{"compound": "Hf2SiN4", "space_group": "I-42d", "method": "PET-MAD-S 1.6 (machine-learned potential)", "elastic constant C44 [GPa]": 125.9, "Poisson's ratio (Hill average)": 0.282, "longitudinal speed of sound in a polycrystal [km/s]": 6.171, "transverse speed of sound in a polycrystal [km/s]": 3.399, "elastic Debye temperature [K]": 490.1}
{"compound": "CoNi₂Si₆", "space_group": "P3̄m1, No. 164", "method": "rVV10", "energy of formation [eV/atom]": -0.3}
{"compound": "CaIPSr", "space_group": "P4/mmm, No. 123", "method": "PET-MAD-S 1.6 (machine-learned potential)", "lowest optical phonon at the zone centre (negative if imaginary) [cm⁻¹]": -73.16}
{"compound": "Mo₃O₁₂W", "space_group": "Pm, No. 6", "method": "DFT-PBEsol", "remark": "doubtful: it includes the strain energy of another functional's geometry", "energy of formation [eV/atom]": -2.0}
{"compound": "K₃Nb₂O₉Ta", "space_group": "P4/mmm, No. 123", "method": "DFT-PBEsol", "volume [Å³/atom]": 13}
{"compound": "CrSe₂V", "space_group": "C2/m, No. 12", "system": "under uniaxial strain of -2.4% in the [010] direction", "method": "DFT-PBE", "density of states within about 0.4 eV of the Fermi level [states/eV per atom]": 0.658, "largest spin moment on one atom [μB]": 3.403, "energy relative to the unstrained cell [meV/atom]": 3.129, "uniaxial stress, positive in tension [GPa]": -2.087}
{"compound": "B₃GaN₂P₂", "space_group": "P3m1, No. 156", "method": "PET-OMat-S (machine-learned potential)", "remark": "doubtful: it includes the strain energy of another functional's geometry", "energy of formation [eV/atom]": -0.2}
{"compound": "Al₂Ga₂LuO₁₂Sc₃", "space_group": "R3, No. 146", "system": "under uniaxial strain of +2.4% in the [0001] direction", "method": "DFT-PBE", "lowest optical phonon at the zone centre (negative if imaginary) [cm⁻¹]": 112.3}
{"compound": "Co3O4", "space_group": "Fd-3m", "system": "at 3 GPa", "method": "DFT-PBEsol", "calculated smallest direct gap [eV]": 0.182}
{"compound": "Cu₂S₄SnZn", "space_group": "I4̄2m, No. 121", "system": "+2.4% equibiaxial strain in (100)", "method": "LDA+U", "calculated smallest direct gap [eV]": 0.396}
{"compound": "Li₂NdSm", "space_group": "Fm3̄m, No. 225", "method": "PET-OMat-S (machine-learned potential)", "volume [Å³/atom]": 28}
{"compound": "GaLa₄LiO₈", "space_group": "C2/m, No. 12", "method": "DFT-PBEsol", "density [g/cm³]": 6.883, "mean distance to the nearest neighbour [Å]": 2.126, "lattice constant a [Å]": 12.56, "lattice constant b [Å]": 5.356, "lattice constant c [Å]": 5.451, "β of the conventional cell [°]": 90.09}